Computed values

Crystal & Case & Theory & Remark & E(+5/+2) − E$_V$, with E$_V$ of amorphous In$_2$O$_3$ [eV] \\
\hline
an O vacancy with added NH near the interface of amorphous HfO2 on amorphous In2O3 & 0.6 Å into the amorphous In2O3 from interface 1 & HISS & one site in one model; the glass itself may hold the carrier; the passivant doesn't stay bonded at the defect; the defect moves or rebonds away from this site; includes a wider rearrangement of the stack; the same calculation in HSE06 missed its lab check & 2.07 \\